We ran MVS on CaWMnP2 (I-4m2) (+1% uniaxial strain along [100]) and found that its density of states within about 0.2 eV of the Fermi level is 0.465 states/eV per atom, its spin polarisation near the Fermi level is -16.02 % and its largest spin moment on one atom is 3.129 μB.
We ran OFR2 on AlGa₂NAs₂ (P3̄m1) and found that its density of states within about 0.2 eV of the Fermi level is 0.329 states/eV per atom.
We ran TPSS on rubidium copper cobalt telluride (RbCuCoTe₂) (I4̄m2) and found that its density of states within about 0.2 eV of the Fermi level is 0.498 states/eV per atom, its spin polarisation near the Fermi level is -24.76 % and its largest spin moment on one atom is 2.022 μB.
We ran DFT-r2SCAN on WC-type zirconium monotelluride (uniaxial [112̄0] strain of +2.4%) and found that its density of states within about 0.2 eV of the Fermi level is 0.142 states/eV per atom, its energy relative to the unstrained cell is 3.835 meV/atom and its uniaxial stress, positive in tension is 2.184 GPa.
We ran DFT-PBEsol on intermetallic Co₅Mo₃ (P4/mmm) (remark: not the ground state; doubtful: the run may have ended in a false, metastable or unconverged electronic or spin state) and found that its density of states within about 0.2 eV of the Fermi level is 1.101 states/eV per atom, its spin polarisation near the Fermi level is 9.54 % and its largest spin moment on one atom is 1.274 μB.
When intermetallic CoAg (R3̄m) (under biaxial strain of +1.6% in the (0001) plane, other dimensions fixed) is calculated with r²SCAN-L, the density of states within about 0.2 eV of the Fermi level is 0.659 states/eV per atom, the mean Fermi velocity is 4.666 10⁵ m/s, the spin polarisation near the Fermi level is -57.59 % and the largest spin moment on one atom is 1.862 μB.
When manganese mercury gallium carbide (Mn₄HgGaC₂) (P6̄m2) (spin-paired calculation) is calculated with DFT-PBEsol, the density of states within about 0.2 eV of the Fermi level is 1.383 states/eV per atom and the energy relative to the ferromagnetic start is 176.6 meV per Mn atom.
We ran DFT-r2SCAN on strontium tantalum boride (SrTaB₄) (P6/mmm) and found that its density of states within about 0.2 eV of the Fermi level is 0.253 states/eV per atom.